Computed values

Formula & Symmetry & Case & Method & Remark & Result \\
\hline
IrF4 & Fdd2 & at 7.5 GPa & r2SCAN & - & largest Ir–ligand distance in the first coordination shell 1.983 Å; volumetric change -11.33 % \\
HfWN2 & P-6 & +0.8% biaxial strain in the (10-10) plane & r2SCAN & - & mean density of states in a window of roughly ±0.4 eV centred on EF 0.161 states/eV per atom; total energy per atom referenced to zero strain 2.648 meV atom⁻¹; mean biaxial stress (tension positive) 4.716 GPa \\
Ta7Pd6 & R-3m & - & MACE-MPA-0 (machine-learned potential) & - & volume 17 Å³/atom \\
CaLaGaSn & Amm2 & - & PBEsol & - & volume 28 Å³/atom \\
HfNbV2N4 & P4/mmm & - & PBEsol+DMFT & - & maximum long-time d-shell magnetic moment in the paramagnetic phase 2.280 Bohr magnetons; max. d-shell μ_inst 2.602 Bohr magnetons \\
BaZrP2 & P4/nmm & - & PET-OMat-S (machine-learned potential) & - & volume 29 Å³/atom \\
Gd3S2F4 & I4/mmm & -1.5% uniaxial strain along [001] & r2SCAN & - & magnetization M 2.3 μ_B/atom \\
CaBaP2Te3Se3 & P1 & - & rev-vdW-DF2 & - & E_form -0.8 eV atom⁻¹ \\
LaBaO2Br & I4mm & - & PBEsol & - & E_form -3.0 eV atom⁻¹ \\
FeCo4Pt6Mn & Pmm2 & - & HSE06 & doubtful: it relaxed to a cell whose proportions differ from the given one's by over 8% & E_form -0.6 eV atom⁻¹ \\
Hf6Zn4InPb & I4/mmm & +1% isotropic strain within the (001) plane & HSE06 & - & volume 20 Å³/atom \\
Fe3Pt2Ni3 & R3m & - & EAM (force field) & - & elastic stiffness constant C44 45.56 GPa; Voigt-Reuss-Hill Poisson ratio ν_VRH 0.362; polycrystalline longitudinal sound velocity 4.166 km/s; aggregate shear-wave velocity VS 1.937 km/s; θD from the mean sound velocity 283.5 K \\
La3Zr3Pd8 & R3 & - & PBEsol & - & volume 20 Å³/atom \\
Bi3Se4 & R-3m & -1% uniaxial strain along [0001] & LDA & - & mean density of states in a window of roughly ±0.2 eV centred on EF 0.385 states/eV per atom \\
CdI2-type ZrTe2 & - & - & r²SCAN+D3(BJ) & - & mean density of states in a window of roughly ±0.2 eV centred on EF 0.222 states/eV per atom; mean magnitude of the group velocity on the Fermi surface 3.937 10⁵ m/s; VRH shear modulus G 20.48 GPa; Hill Young's modulus EH 49.03 GPa; elastic stiffness constant C11 75.59 GPa; elastic stiffness constant C12 15.11 GPa \\
Cu2PbGeS2Se2 & C2 & - & PBEsol & doubtful: it relaxed to a cell whose proportions differ from the given one's by over 8% & volume 22 Å³/atom \\